Calculated properties

antifluorite dimagnesium carbide(1 1 1), slab thickness = 18.8 Å; HSE12s; calculated E_gap: 1.44 eV
Ta2Ir2AlSb (space group Fdd2), neutral Sb interstitial, 24-atom cell; WC; calculated HOMO-LUMO gap: 0.000 eV
trigonal Ti2SnO6(10-10) (space group P-31m), slab thickness = 13.0 Å; r2SCAN+D3(BJ)-ATM; IP: 6.78 eV
monoclinic SiTeS (space group C2); r2SCAN+D3(BJ); arithmetic mean of the Voigt and Reuss shear moduli: 6.45 GPa; polycrystalline Young's modulus (Hill): 16.49 GPa; ν (Hill average): 0.280
hexagonal V5P3 (space group P6_3/mcm), neutral vanadium interstitial, 32-atom host supercell; PBEsol; D(E) averaged from about 0.4 eV below to about 0.4 eV above EF: 0.813 states/eV per atom
cubic Zr6BiSb (space group Pm-3), neutral Bi interstitial, 32-atom host supercell; HSE06; D(E) averaged from about 0.4 eV below to about 0.4 eV above EF: 0.830 states/eV per atom
rhombohedral Ca4Zn2Al(10-11) (space group R-3m), slab thickness = 8.7 Å; PET-MAD-S 1.6 (machine-learned potential); γ_surf: 0.58 J/m²
tetragonal BaAuAl6 (space group P4/mmm), neutral vacant Al site (5-fold site), 32-atom host supercell; vdW-DF-cx; D(E) averaged from about 0.4 eV below to about 0.4 eV above EF: 0.294 states/eV per atom
orthorhombic ordered Sr0.5Ca2.5Sn5 (space group Amm2); r2SCAN; formation enthalpy: -0.56 eV per atom
tetragonal BaScAu (space group P4/nmm); r2SCAN+D3(BJ)-ATM; formation enthalpy: -0.56 eV per atom
rhombohedral Hg2Zn3Se3Te2 (space group R3m); r2SCAN; V/N: 27.7 Å3/atom
alpha-NiMoO4 (space group C2/m), Be substituting for Ni (site 1 of 2), 1 in 4; r2SCAN+rVV10; ΔE_sub: -2.53 eV
PtPd3 (space group I4/mmm); PBEsol; V/N: 14.6 Å3/atom
RuCu, (11-20) surface slab, ~8 Å thick, outermost Ru replaced by Ir; PBEsol+DMFT; highest long-lived on-site d-electron moment in the paramagnetic (PM) phase: 0.361 Bohr magnetons; largest instantaneous d-shell magnetic moment: 1.594 Bohr magnetons
monoclinic In3Ga3As2Sb4 (space group Cm); HSE06; calculated widest band gap in the vicinity of the Fermi level: 0.283 eV; calculated HOMO-LUMO gap: 0.283 eV
cubic Y2PdGa (space group Fm-3m), Hf on the Y site, on 1 of 16 sublattice sites; SG4 (remark: doubtful: it includes the strain energy of another functional's geometry); ΔE_sub: 0.38 eV